Simulation summary

- Al2AsP [P-4m2]: PET-OMat-S (machine-learned potential) energy of mixing from AlP and AlAs in the F-43m structure 6.631 meV/atom
- Al4AsP3 [P-43m]: rSCAN (remark: doubtful: it includes the strain energy of another functional's geometry) energy of mixing from AlP and AlAs in the F-43m structure 5.459 meV/atom